| formula | case | functional | remark | result |
|---|---|---|---|---|
| tellurium-doped R3m InGaZnO4 with a dopant concentration of 1.4×10²¹ cm⁻³ (11.1% of the gallium sites) | Ga/Zn layer-ordered crystal, periodic neutral dopants on Cs sites, pristine r2SCAN cell, no SOC | r²SCAN | not checked against measurements; another form is close in energy, and other methods may prefer it | calculated second-lowest majority-spin in-gap impurity band, mean energy above the VBM 1.60 eV; calculated minimum energy of the second-lowest majority-spin defect band within the gap, measured from the valence-band edge 1.54 eV; calculated top of the second-lowest majority-spin impurity band in the gap above the valence band edge 1.64 eV; occupation of the second-lowest majority-spin in-gap impurity band 100 %; Te projection of the second majority-spin impurity band up from the bottom of the gap 50 %; site-projected weight on the neighbors of Te (second in-gap impurity band from the bottom, majority spin) 31 % |
| 3C-SiC (F-43m) with In on 6.25% of the C sites (3.0×10²¹ cm⁻³) | periodic array of neutral dopants, at the undoped r2SCAN lattice, no spin-orbit coupling | TASK on r2SCAN geometries | not checked against measurements; the valence band edge is ill-defined | calculated second-lowest majority-spin in-gap impurity band, mean energy above the VBM 1.55 eV; calculated minimum energy of the second-lowest majority-spin defect band within the gap, measured from the valence-band edge 1.09 eV; calculated top of the second-lowest majority-spin impurity band in the gap above the valence band edge 1.99 eV; occupation of the second-lowest majority-spin in-gap impurity band 88 %; In projection of the second majority-spin impurity band up from the bottom of the gap 32 %; site-projected weight on the neighbors of In (second in-gap impurity band from the bottom, majority spin) 24 % |
| InAlP2 in the P-4m2 structure with 12.5% C occupancy of the Al sublattice (1.4×10²¹ cm⁻³) | ordered alloy host, neutral dopants in a periodic supercell, lattice fixed at undoped r2SCAN values, Cs site, without spin-orbit coupling | LAK on r2SCAN geometries | not checked against measurements; another form is close in energy, and other methods may prefer it; the valence band edge is ill-defined | calculated second-lowest majority-spin in-gap impurity band, mean energy above the VBM 2.06 eV; calculated minimum energy of the second-lowest majority-spin defect band within the gap, measured from the valence-band edge 1.71 eV; calculated top of the second-lowest majority-spin impurity band in the gap above the valence band edge 2.26 eV; occupation of the second-lowest majority-spin in-gap impurity band 0.0 %; C projection of the second majority-spin impurity band up from the bottom of the gap 13 %; site-projected weight on the neighbors of C (second in-gap impurity band from the bottom, majority spin) 30 % |
| rutile GeO2:Mo (P42/mnm) with Mo_Ge on 6.25% of Ge sites, 2.2×10²¹ cm⁻³ | neutral dopants in a periodic supercell, undoped r2SCAN lattice parameters, without SOC | TASK on r2SCAN geometries | not checked against measurements | calculated second-lowest majority-spin in-gap impurity band, mean energy above the VBM 2.30 eV; calculated minimum energy of the second-lowest majority-spin defect band within the gap, measured from the valence-band edge 2.23 eV; calculated top of the second-lowest majority-spin impurity band in the gap above the valence band edge 2.37 eV; occupation of the second-lowest majority-spin in-gap impurity band 100 %; Mo projection of the second majority-spin impurity band up from the bottom of the gap 70 %; site-projected weight on the neighbors of Mo (second in-gap impurity band from the bottom, majority spin) 21 % |
| selenium-doped R3m InGaZnO4 with a dopant concentration of 1.4×10²¹ cm⁻³ (11.1% of the gallium sites) | Ga/Zn layer-ordered crystal, periodic neutral dopants on Cs sites, pristine r2SCAN cell, no SOC | HSE06 on r2SCAN geometries | not checked against measurements; another form is close in energy, and other methods may prefer it | calculated second-lowest majority-spin in-gap impurity band, mean energy above the VBM 1.13 eV; calculated minimum energy of the second-lowest majority-spin defect band within the gap, measured from the valence-band edge 1.10 eV; calculated top of the second-lowest majority-spin impurity band in the gap above the valence band edge 1.17 eV; occupation of the second-lowest majority-spin in-gap impurity band 100 %; Se projection of the second majority-spin impurity band up from the bottom of the gap 44 %; site-projected weight on the neighbors of Se (second in-gap impurity band from the bottom, majority spin) 37 % |